Calculations on a thin film exposing the (010) face of Sr2CuGe2 (approximately 9 Å thick, indexed in the ordered unit cell, with Na on the outermost Sr sites) with DFT (PBEsol) yield a work function of 3.25 eV.